{"compound": "TiSr₄GeO₈", "space_group": "Cmmm", "system": "keeping the Sr₄SiGeO₈ lattice", "method": "r2SCAN", "mean nearest-neighbour (NN) spacing [Å]": 2.046, "average Ti-site bond length (6 nearest neighbors) [Å]": 1.932}